Computed values

crystal, symmetry, case, measured, functional, result
HgScInSnS6, #109, -, -, r2SCAN+rVV10, density 4.76 g/cc; E_compound − E_competing phases 42 meV/atom; E_coh 3.88 eV/atom
PbTeI6, #163, -, -, r2SCAN, density 4.95 g/cc; E_compound − E_competing phases 6 meV/atom; E_coh 1.95 eV/atom
Cs2LiFe(AsO4)2, #7, -, -, r2SCAN+U, density 3.99 g/cc; E_compound − E_competing phases 6 meV/atom
ordered Sr0.5Ca0.5Sn3, #166, -, -, r2SCAN, density 6.05 g/cc; E_compound − E_competing phases 70 meV/atom; E_coh 3.26 eV/atom; N(EF) 0.42 per eV per atom
CsPa3O2N4, #123, -, -, r2SCAN+rVV10, density 7.94 g/cc; E_coh 6.84 eV/atom
TaIrAuAl, #129, -, -, r2SCAN, density 15.58 g/cc; E_compound − E_competing phases 117 meV/atom; E_coh 6.02 eV/atom; N(EF) 0.40 per eV per atom
CaIn2Te2, #166, -, -, r2SCAN+rVV10, density 5.45 g/cc; E_compound − E_competing phases 56 meV/atom; E_coh 3.38 eV/atom
tetragonal Ru2Si3, -, -, "density 6.96 g/cm³ (tetragonal, 300 K)", r2SCAN, density 6.93 g/cc; E_compound − E_competing phases 27 meV/atom; E_coh 5.91 eV/atom
CuAmO2, #166, -, -, r2SCAN, density 8.37 g/cc; E_compound − E_competing phases 134 meV/atom; E_coh 5.15 eV/atom
Mg2InN, P63/mmc, -, -, r2SCAN+rVV10, density 4.38 g/cc; E_compound − E_competing phases 53 meV/atom; E_coh 3.35 eV/atom; N(EF) 0.26 per eV per atom
ZnAl2SiN4, #31, -, -, r2SCAN, density 4.08 g/cc; E_compound − E_competing phases -6 meV/atom; E_coh 5.36 eV/atom
Mg24CrV5O30, #1, -, -, r2SCAN+U, density 3.99 g/cc; E_compound − E_competing phases 28 meV/atom
S3O7, #1, -, -, r2SCAN, density 2.02 g/cc; E_compound − E_competing phases 38 meV/atom; E_coh 3.91 eV/atom
Al2Si2O7, #2, -, Al2Si2O7 (metakaolinite): density 2.6 g/cm³ (298 K), r2SCAN, density 4.08 g/cc; E_compound − E_competing phases 125 meV/atom; E_coh 6.34 eV/atom
Bi2Sc3SbO12, P-1, -, -, r2SCAN+rVV10, density 6.52 g/cc; E_compound − E_competing phases 31 meV/atom; E_coh 5.35 eV/atom
Hf3Zr3Mo4N6S8Br3F3, P3, -, -, r2SCAN, density 5.64 g/cc; E_coh 5.69 eV/atom
HfC, #194, -, "HfC (NaCl type, Fm-3m): cohesive energy 8.225 eV per atom; HfC (fcc, Fm-3m): density 12.3 g/cm³", r2SCAN, density 12.26 g/cc; E_compound − E_competing phases 287 meV/atom; E_coh 7.79 eV/atom; N(EF) 0.16 per eV per atom
Ta4Nb4InSe3, #99, -, -, optB88-vdW, density 10.51 g/cc; E_compound − E_competing phases 45 meV/atom; N(EF) 0.75 per eV per atom
CaRhSi, #62, -, -, r2SCAN, density 5.28 g/cc; E_compound − E_competing phases 56 meV/atom; E_coh 4.91 eV/atom; N(EF) 0.43 per eV per atom
Hf26Nb2Mo4C19N13, #123, -, -, r2SCAN, density 12.32 g/cc; E_compound − E_competing phases 28 meV/atom; E_coh 7.68 eV/atom; N(EF) 0.22 per eV per atom
Zr4Pb3C3, #166, -, -, r2SCAN, density 8.78 g/cc; E_compound − E_competing phases 30 meV/atom; E_coh 6.11 eV/atom; N(EF) 0.32 per eV per atom
Ca3LaFe8As8, #12, -, -, r2SCAN, density 5.81 g/cc; E_compound − E_competing phases 25 meV/atom; E_coh 4.14 eV/atom; N(EF) 0.34 per eV per atom
Y3Si2As, #59, -, -, r2SCAN, density 4.82 g/cc; E_compound − E_competing phases 26 meV/atom; E_coh 5.27 eV/atom; N(EF) 0.34 per eV per atom
Ni6Zn5As2, R-3m, -, -, r2SCAN, density 8.33 g/cc; E_coh 3.35 eV/atom; N(EF) 0.552 per eV per atom
Li3AlB6C6, #162, -, -, r2SCAN+rVV10, density 2.37 g/cc; E_compound − E_competing phases 41 meV/atom; E_coh 6.06 eV/atom
LiCu3Si, #63, -, -, r2SCAN, density 6.50 g/cc; E_compound − E_competing phases 32 meV/atom; E_coh 3.74 eV/atom; N(EF) 0.23 per eV per atom
Li5Ag3Be4F16·4H2O, #1, -, -, r2SCAN, density 2.94 g/cc; E_compound − E_competing phases 22 meV/atom; E_coh 4.21 eV/atom
Al2Si2Te7, #5, -, -, r2SCAN, density 4.50 g/cc; E_compound − E_competing phases 39 meV/atom; E_coh 3.22 eV/atom
CuAlTe2, #26, -, "CuAlTe2 (chalcopyrite, I-42d): density 5.5 g/cm³", r2SCAN+rVV10, density 5.31 g/cc; E_compound − E_competing phases 11 meV/atom; E_coh 3.61 eV/atom
La2Ir, #225, -, -, r2SCAN, density 8.78 g/cc; E_coh 5.63 eV/atom; N(EF) 0.813 per eV per atom
Zn2VO3(AsO4), #147, no spin, -, r2SCAN+rVV10, density 4.86 g/cc; E_coh 4.68 eV/atom
PbGa3Te3I2, #156, -, -, r2SCAN+rVV10, density 5.77 g/cc; E_compound − E_competing phases 33 meV/atom; E_coh 3.00 eV/atom